Calculated properties

Task: estimate the r²SCAN result for BaSr2Cu4 in No. 71.
Answer: volume 26.7 Å3/atom